First-principles data

- the gas-phase reaction MoO(OtBu)4 → MoO(OtBu)3 + OtBu: ωB97M-V//PBE0-D3(BJ) (remark: not checked against measurements) bond strength as the dissociation enthalpy at T = 298 K 233.4 kJ/mol, reaction Gibbs free energy at 298 K and 1 bar 167 kJ/mol, reaction Gibbs free energy at 500 K and 1 bar 121 kJ/mol, reaction Gibbs free energy at 700 K and 1 bar 76 kJ/mol
- monoclinic gallium sesquioxide, Sb atom occupying a Ga lattice site, octahedral Ga site, charge +2, no free-carrier scattering, 1e20 defects/cm³: HSE06 (partly with r2SCAN force constants) + T-matrix and Boltzmann transport (remark: the same calculation in r2SCAN missed its lab check on dopants that give free carriers; the longest shear waves are probably too slow) avg. phonon-defect scattering rate (ΔM only, f = 1 THz) 0.048 ns⁻¹